{"formula": "tetragonal BeCu2SnTe4", "sg": "I-4", "case": "neutral V_Te, Te-rich", "xc": "r2SCAN+rVV10", "E_f [eV]": 1.98}
{"formula": "mullite-type Bi2Ga4O9", "case": "(010) surface", "xc": "DFT-r2SCAN", "surface formation energy [J/m2]": 0.79}
{"formula": "monoclinic Cu2Ga2SeTe3", "sg": "C2", "xc": "DFT-r2SCAN", "formation energy [eV atom⁻¹]": -0.39}
{"formula": "triclinic Ba18O54SnSr35", "sg": "P1", "xc": "DFT-r2SCAN", "formation energy [eV atom⁻¹]": -2.85}
{"formula": "trigonal Al16O64Si16Sr7Y", "sg": "P-3", "xc": "DFT-r2SCAN", "formation energy [eV atom⁻¹]": -3.23}
{"formula": "NaHoO2", "sg": "C2/c", "case": "(001) surface", "xc": "r2SCAN+rVV10", "remark": "4f levels left out", "CBM depth below vacuum (semi-local functional) [eV]": 0.03, "semilocal IP [eV]": 5.02}
{"formula": "cubic CGa2Nb4", "sg": "F-43m", "xc": "DFT-r2SCAN", "V/N [A^3/atom]": 15.2}
{"formula": "rhombohedral AlTa8", "sg": "R-3", "xc": "DFT-r2SCAN", "average surface energy of the equilibrium crystal shape [J/m2]": 2.55, "flatness of the Wulff polyhedron": 1, "Wulff shape elongation": 1.01, "Wulff crystal sphericity": 0.96, "formation energy at a particle size of 5 nm [eV atom⁻¹]": 0.322}
{"formula": "In10Sn6S21", "sg": "P1", "case": "(001) surface", "xc": "DFT-r2SCAN", "remark": "may be polar", "surface formation energy [J/m2]": 0.28}
{"formula": "TiZn2Ga", "sg": "P4/mmm", "case": "(212) surface", "xc": "DFT-r2SCAN", "surface formation energy [J/m2]": 1.87}
{"formula": "orthorhombic GeO8Sn3", "sg": "Immm", "xc": "DD-r2SCANH with spin-orbit coupling", "calculated band-gap energy [eV]": 3.99}
{"formula": "magnesite (MgCO3)", "sg": "R-3c", "case": "(10-14) surface", "xc": "r2SCAN+rVV10", "CBM depth below vacuum (semi-local functional) [eV]": 1.78, "semilocal IP [eV]": 7.58}
{"formula": "hexagonal GaGe2Ni3", "sg": "P6/mmm", "xc": "DFT-r2SCAN", "V/N [A^3/atom]": 13.8}
{"formula": "1T-CrTe2", "sg": "P-3m1", "xc": "vdW-DF-cx", "formation energy [eV atom⁻¹]": -0.17}
{"formula": "cubic Os2ScTa", "sg": "Fm-3m", "case": "(211) surface", "xc": "DFT-r2SCAN", "work function [eV]": 3.74}
{"formula": "orthorhombic NdPS", "sg": "Pnma", "xc": "r2SCAN+rVV10", "formation energy [eV atom⁻¹]": -1.84}
{"formula": "monoclinic Cu8In7RhS8Se8", "sg": "C2", "xc": "r2SCANh", "net magnetization [Bohr magnetons per atom]": 0.03}
{"formula": "tetragonal Cd2GeTe4", "sg": "I-4", "case": "neutral V_Te, Te-rich", "xc": "DFT-r2SCAN", "E_f [eV]": 1.59}
{"formula": "tetragonal B18Ba2Sr", "sg": "P4/mmm", "case": "Rh_i", "xc": "DFT-r2SCAN", "binding energy of an extra rhodium atom to the host lattice [eV]": -3.44, "volume change on inserting one Rh atom [Å³]": 9.8, "net cell magnetic moment change ΔM for one added Rh atom [Bohr magnetons]": 0.00}
{"formula": "orthorhombic Cu2PtSc", "sg": "Pmmn", "xc": "DFT-r2SCAN", "G-modulus [GPa]": 44, "modulus of elasticity in tension [GPa]": 119}
{"formula": "cubic AlC8Zr7", "sg": "Fm-3m", "case": "no spin", "xc": "DFT-r2SCAN", "V/N [A^3/atom]": 12.8}
{"formula": "tetragonal P3STb4", "sg": "I4/mmm", "xc": "r2SCAN+rVV10", "remark": "4f moments left out", "net magnetization [Bohr magnetons per atom]": 0.00}
{"formula": "monoclinic Ag3O4V", "xc": "the study of doping limits (r2SCAN, against HSE06's band edges)", "n-type Fermi-level limit below EC [eV]": 0.65}
{"formula": "orthorhombic B3Ba3BrO9Pb2", "sg": "C2221", "case": "(010) surface", "xc": "DFT-r2SCAN", "surface formation energy [J/m2]": 0.54}